Calculated properties

## tetragonal YCuMnGe$_{2}$ (space group I$\bar{4}$m2, #119), uniaxial ε_[110] = +1.5%, ε$_{⊥}$ = 0
MACE-MPA-0 (machine-learned potential) results
remark: without LO-TO splitting
top zone-centre optical mode: 219 cm-1

## monoclinic FrRbSeS$_{3}$ (space group Cm, #8)
DFT (PBEsol) results
ΔE$_{f}$: -0.59 eV per atom